First-principles data

KOsCl6 (C2/c) | r2SCAN+rVV10 | CBM effective mass: 7.80 m_e
ordered InAs0.5P0.5 (P-4m2) | r2SCAN+rVV10 | CBM effective mass: 0.05 m_e
LiTlUS3 (Cmcm) | r²SCAN | CBM effective mass: 2.90 m_e
glaserite-type K3NaMo2O8 (P-3m1) | r²SCAN | CBM effective mass: 6.80 m_e
Ca4Zn3F14 (P-62m) | r²SCAN | CBM effective mass: 0.59 m_e
KCe(CO3)2 (C2/c) | r2SCAN+U | CBM effective mass: 47.00 m_e
RbNaYCl5 (C2/c) | r2SCAN+rVV10 | CBM effective mass: 2.10 m_e
Cs2GeO3 (P21/c) | r²SCAN | CBM effective mass: 0.43 m_e
BaPdWO6 (P312) | r²SCAN | CBM effective mass: 3.00 m_e
Sr3MgRu2O9 (P-3m1) | r²SCAN | CBM effective mass: 2.50 m_e
Rb2PtTe2 (Immm) | r2SCAN+rVV10 | CBM effective mass: 0.49 m_e
C6H8N2O6 (C2/c) | r2SCAN+rVV10 | CBM effective mass: 5.30 m_e
Sb2F7 (P21/m) | r2SCAN+rVV10 | CBM effective mass: 2.60 m_e
Ba6N3ClF2 (P-3m1) | r2SCAN+rVV10 | CBM effective mass: 0.65 m_e
Rb2Cu2ThS4 (C2/m) | r²SCAN | CBM effective mass: 1.00 m_e
C8H9BrF3NO (P1) | r2SCAN+rVV10 | CBM effective mass: 3.20 m_e
CuSO4 (P-42c) | r²SCAN | CBM effective mass: 5.60 m_e
Y2Ag3BiS6 (C2/m) | r²SCAN | CBM effective mass: 0.51 m_e
NiV2Se4 (P-3m1) | r2SCAN+rVV10 | CBM effective mass: 2.10 m_e
SrCl2F8 (I422) | r²SCAN | CBM effective mass: 1.90 m_e
RbLiYCl5 (C2/c) | r2SCAN+rVV10 | CBM effective mass: 1.90 m_e
RbAcPtO3 (C2/m) | r²SCAN | CBM effective mass: 0.40 m_e
FeVO3 (P21/c) | r2SCAN+U | CBM effective mass: 11.00 m_e
TlBeScS3 (Cmcm) | r²SCAN | CBM effective mass: 1.40 m_e
KCu2H3Se2O10 (C2/m) | r²SCAN | CBM effective mass: 8.20 m_e
CaCe2Se2F4 (I4/mmm) | r²SCAN | CBM effective mass: 0.81 m_e
Na4Y3ScO8 (R-3m) | r²SCAN | CBM effective mass: 1.10 m_e
Rb3MgMn2F9 (P-3m1) | r2SCAN+U | CBM effective mass: 0.50 m_e
Rb2Al2O(PO4)2 (P-1) | r²SCAN | CBM effective mass: 0.49 m_e
C2PCl9 (R-3m) | r2SCAN+rVV10 | CBM effective mass: 2.00 m_e
Ba3YScS6 (R-3c) | r2SCAN+rVV10 | CBM effective mass: 1.10 m_e
La2PuTaN5 (Cmc21) | r²SCAN | CBM effective mass: 1.10 m_e